At the r²SCAN level, an O atom (bonded to 4 Zn; 2.98 Å from the defect) at an O vacancy (charge +2; the missing O was bonded to 4 Zn; nearest metals Zn at 2.0 Å, Zn at 2.4 Å, Zn at 2.8 Å, Zn at 2.8 Å and Zn at 3.1 Å) in In-Zn-O in the amorphous phase (In:Zn at. ratio 1:2) (remark: not checked against measurements; a learned potential made the glass; includes a lasting rearrangement of the glass; without the cell's charged background, about 0.2 eV higher per unit of positive charge; with the core hole its sign may differ) shows an initial-state O 1s core-level binding energy shift relative to the O average in the defect-free film of 0.80 eV and a defect-induced initial-state shift in the O 1s binding energy of the same atom of 0.40 eV. At the PBE0-D3(BJ)/SMD//B3LYP-D4 with no outer waters level, the complexation reaction [Sn(C2H3O2)(OH)3(H2O)2] + C2H4O2 ⇌ [Sn(C2H3O2)2(OH)2(H2O)2] + H2O in aqueous medium (ligand, in any protonation state: acetate) (remark: not checked against measurements, and ωB97M-V/SMD's mean absolute error on binding constants is 9.3 log units) shows a decimal logarithm of the equilibrium constant K at 25 °C of 2.6. According to r²SCAN with semicore states, an O atom (bonded to 2 In, 1 Ga and 1 Zn at 1.91 to 2.37 Å) in amorphous indium gallium zinc oxide with an atomic ratio of In:Ga:Zn = 3:2:1 (sample 7, generated by quenching, no defect introduced) (remark: such values missed their lab check; a learned potential made the glass) has a ¹⁷O NMR quadrupolar coupling parameter C_Q of -3.11 MHz. According to RPBE//rev-vdW-DF2, the bond-breaking step that turns adsorbed Ti(CH3)Cl2 into adsorbed Ti(CH3)Cl plus chlorine adatom on Si/Ti-terminated Ti5Si3(0001) (remark: the program warned about an electronic state) has a reaction barrier measured from the adsorbed reactant of 0.44 eV. At the r²SCAN + Landauer transport level, the Ta-decorated Σ3(111)/[1-10] coherent twin GB in fcc-Rh (dopant on Rh site, 1.33 dopant atoms/nm²) (remark: this method missed its lab check on pure metals' clean boundaries; may not be converged) shows a solute contribution to the specific grain boundary resistance of 0.0682 fΩ m², an area-specific resistance of 0.142 fΩ m², an average probability of electron reflection of 23.9 % and an area-normalized Landauer conductance of 1.684 ×10¹⁵ S/m². At the PBE0-D3(BJ)//ωB97X-D3(BJ) level, the formation of rearranged YCl(NiPr2)⁻ and neutral Cl by DEA to YCl2(NiPr2) in the gas phase (remark: not checked against measurements) shows a thermochemical threshold E_th(0 K) of 4.57 eV. According to r²SCAN+rVV10, N2 adsorbed on hydroxylated m-HfO2(001), 7.6 bridging OH nm⁻² (undissociated, 0.95 molecules/nm²) (remark: not checked against measurements) has a ΔE_ads (negative means binding) of -0.25 eV. According to HSE06, the manganese interstitial in tetragonal TiPbO3 (remark: a lower state may be missing; a further charge may be stable; this method missed its lab check) has a highest stable defect charge state of 3 e and a lowest thermodynamically stable charge state of 0.00 e. At the HSE06 level, Ag on Sc's site in cubic Sc2O3 (space group Ia-3) (on the 8a site with 6 O neighbours at a mean 2.12 Å) (remark: less sure for a partly filled d or f shell; the host's gap may be too narrow) shows a double donor level (2+/+) above E_v of 0.73 eV, a double donor level (2+/+) below E_c of 4.98 eV, a donor level (+/0) above E_v of 1.13 eV, a donor level (+/0) below E_c of 4.59 eV, an acceptor level (0/-) above E_v of 1.88 eV and an acceptor level (0/-) below E_c of 3.83 eV. According to r²SCAN, O bound to the Al vacancy in AlTi2N (space group P6_3/mmc, hexagonal) (remark: not checked against measurements) has a base-10 logarithm of the number of vacancies per host atom needed to bind half of the oxygen atoms at 100 °C of -10.6, a base-10 logarithm of the number of vacancies per host atom needed to bind half of the oxygen atoms at 400 °C of -6.3 and a base-10 logarithm of the number of vacancies per host atom needed to bind half of the oxygen atoms at 800 °C of -4.3. At the r²SCAN + harmonic transition-state theory level, nitrogen hopping between interstitial positions in Al2Pt (space group Fm-3m, cubic) (remark: not checked against measurements; the lowest interstitial has a host atom off its site, which may take a high barrier to reach; in the undisturbed crystal it would dissolve less, bind to vacancies much more strongly and perhaps move faster) shows a log₁₀ D (D in m²/s) at 100 °C of -25.7, a log₁₀ D (D in m²/s) at 400 °C of -17.3, a log₁₀ D (D in m²/s) at 800 °C of -13.4, a diffusion E_a (local Arrhenius slope, 400 °C) of 1.39 eV and a common logarithm of the diffusion frequency factor D₀ in m²/s at 400 °C of -6.8. According to binary-encounter-Bethe (BEB) theory on G0W0 levels//ωB97X-D3(BJ), gaseous GeOF2 (name: difluorooxogermanium) (remark: not checked against measurements) has a total ionisation cross section σ_ion for 15 eV electrons of 0.335 Å², a total ionisation cross section σ_ion for 20 eV electrons of 1.36 Å², a total ionisation cross section σ_ion for 30 eV electrons of 3.39 Å², a total ionisation cross section σ_ion for 50 eV electrons of 5.48 Å², a total ionisation cross section σ_ion for 70 eV electrons of 6.28 Å² and a total ionisation cross section σ_ion for 100 eV electrons of 6.56 Å². According to LAK on r²SCAN geometries, an O atom (bonded to 2 Ga and 1 Zn; 3.74 Å from the defect) at interstitial H (charge +1; as a hydroxyl; nearest metals Zn at 2.2 Å, Zn at 2.4 Å, Ga at 2.4 Å, In at 2.7 Å and Zn at 2.8 Å) in amorphous indium gallium zinc oxide with an atomic ratio of In:Ga:Zn = 1:3:6 (remark: such values missed their lab check; a learned potential made the glass) has a ¹⁷O NMR quadrupolar coupling parameter C_Q of 3.58 MHz. According to PBEsol, a (110) superlattice of perovskite SrTiO3 and SrZrO3 (2 and 2 cation planes in turn, stress-free, space group Pc, pseudocubic axes a ≤ b, single domain at 0 K and fixed strain) (remark: the same calculation in r2SCAN+rVV10 missed its lab check; the cell is polar, so this may be a frozen ferroelectric's response; omits the quantum motion that keeps real SrTiO3 non-polar) has a lowest principal static k-value of 31.7, a second-largest eigenvalue of the total (electronic + ionic) dielectric tensor of 68.0 and an ε_static (largest eigenvalue) of 82.9. At the RPBE//rev-vdW-DF2 level, the reaction Al(N(CH3)2)* + H* → Al* + HN(CH3)2* on Al/Ru-terminated RuAl(110) (remark: this method puts whole depositions too far uphill) shows a Δ_rE for separately adsorbed species of 0.77 eV. According to LAK on r²SCAN geometries, a Ga atom (bonded to 4 O; 3.88 Å from the defect) at an O vacancy holding one H (charge +1; as H on metal; the missing O was bonded to 3 Ga; nearest metals Ga at 1.8 Å, Ga at 1.9 Å, Ga at 2.9 Å, Ga at 3.5 Å and Zn at 3.5 Å) in Ga-Zn-O in the amorphous phase (Ga:Zn at. ratio 2:1) (remark: such values missed their lab check; a learned potential made the glass) has a gallium-71 quadrupolar coupling C_Q of 21.9 MHz.